| formula | space group | functional | result |
|---|---|---|---|
| RbKWS4 | P21/m | r2SCAN+rVV10 | electron effective mass m* 1.90 mₑ |
| Au5GaSb | P4/mmm | r²SCAN | mean atoms-in-molecules (AIM) basin volume for Au 20.3 Å^3; mean atoms-in-molecules (AIM) basin volume for Ga 13.1 Å^3; mean atoms-in-molecules (AIM) basin volume for Sb 22.5 Å^3 |
| BaAl2Te4 | I4/m | r2SCAN+rVV10 | energy above the ground-state hull 70 meV per atom; cohesive energy (E_coh) 3.81 eV per atom; mass density 4.82 g/cc; formation energy with SOC -0.982 eV per atom |
| YMg2Ga2 | I4/mmm | r²SCAN | maximum ρλ over the transport axes 22.1 ×10⁻¹⁶ Ω m² |
| Zn3FeCr8Se16 | R3m, no. 160 | r²SCAN | magnetization M 0.7 Bohr magnetons per atom |
| Pd6CuSb | P4/mmm, no. 123 | r²SCAN | volume-normalized absorption cross section of a small nanosphere in water (400–700 nm) 16 μm²/μm³; volume-normalized absorption cross section of a small nanosphere in water (700–1350 nm) 4.5 μm²/μm³ |
| Rb2H4TeO6 | C2/c, no. 15 | r2SCAN+rVV10 | H–O nearest-neighbor distance 1.00 angstrom; Te–O nearest-neighbor distance 1.87 angstrom; Rb–O nearest-neighbor distance 2.85 angstrom |
| Cu2Sc2Ge4O13 | P21/m | r²SCAN | bulk modulus B_0 88 GPa |
| CaInGa | P6_3mc, no. 186 | r²SCAN | ΔE_f -0.6 eV per atom |
| CaLa2Te4 | I-42d, no. 122 | HSE | calculated energy gap 1.8 eV |
| Zr3Cu3Zn8 | Immm, no. 71 | r²SCAN | interband contribution to ε_2 at 3 eV 10; interband contribution to ε_2 at 5 eV 13 |
| PbGeTe2 | R-3m, no. 166 | r2SCAN+rVV10 | mean Bader charge on lead atoms 0.71 e; mean Bader charge on germanium atoms 0.49 e; mean Bader charge on tellurium atoms -0.60 e |
| La2Rh3PdGe4 | P-4m2, no. 115 | r²SCAN | absolute value of the nuclear quadrupole coupling constant of palladium 88.9 MHz; maximum palladium nuclear quadrupole resonance (NQR) frequency 26.7 MHz |
| CaCuGa4 | Cmcm, no. 63 | r²SCAN | bulk modulus B_0 69 GPa |
| MnCuZn2 | Fm-3m, no. 225 | r²SCAN | interband contribution to ε_2 at 0.5 eV 11; interband contribution to ε_2 at 0.75 eV 9.3; interband contribution to ε_2 at 1 eV 7.4; interband contribution to ε_2 at 1.25 eV 8.1; interband contribution to ε_2 at 1.5 eV 18; interband contribution to ε_2 at 2 eV 6.4 |
| SrAuScTe3 | Cmcm, no. 63 | r2SCAN+rVV10 | Au–Te nearest-neighbor distance 2.71 angstrom; Sc–Te nearest-neighbor distance 2.97 angstrom; Sr–Te nearest-neighbor distance 3.38 angstrom |
| KCoScCl6 | C2, no. 5 | r2SCAN+U+rVV10 | mean atoms-in-molecules (AIM) basin volume for K 21.6 Å^3; mean atoms-in-molecules (AIM) basin volume for Co 10.6 Å^3; mean atoms-in-molecules (AIM) basin volume for Sc 9.6 Å^3; mean atoms-in-molecules (AIM) basin volume for Cl 32.0 Å^3 |
| Hf3NbO | Pm-3m, no. 221 | r²SCAN | calculated energy gap 0.0 eV |
| Pd5Au2Sn | I4/mmm, no. 139 | r²SCAN | ħω_p 3.43 eV; root-mean-square Fermi velocity 6.56 ×10⁵ m/s; ρ_0 × λ 28.6 ×10⁻¹⁶ Ω m²; plasma frequency along the direction where it is lowest 3.32 eV; ω_p,max 3.49 eV; resistivity × MFP along the best axis 27.2 ×10⁻¹⁶ Ω m² |
| Ca2Co2Ir3B4 | Fmmm | r²SCAN | mean Bader charge on calcium atoms 1.41 e; mean Bader charge on cobalt atoms -0.09 e; mean Bader charge on iridium atoms -0.60 e; mean Bader charge on boron atoms -0.21 e |
| RbLiCrO4 | P31c, no. 159 | r²SCAN | bulk modulus B_0 33 GPa |
| Y2CoIrB2N2 | P-4m2, no. 115 | r²SCAN | DOS at the Fermi level (SOC included) 0.19 per eV per atom; cohesive energy including spin-orbit coupling 6.39 eV per atom |
| Fe2VS3 | P2_1/m, no. 11 | r2SCAN+rVV10 | bulk/shear modulus ratio 1.57; longitudinal elastic wave velocity (v_l) 4.06 km/s; v_t 2.38 km/s; mean sound speed 2.64 km/s; θ_D 302 K; minimum lattice thermal conductivity 0.72 W m-1 K-1 |
| C26H32N2O13 | C2, no. 5 | r2SCAN+rVV10 | electric field gradient V_zz at N -7.01 ×10²¹ V/m²; quadrupole asymmetry parameter for nitrogen 0.45; absolute value of the nuclear quadrupole coupling constant of nitrogen 3.47 MHz; maximum nitrogen nuclear quadrupole resonance (NQR) frequency 2.99 MHz |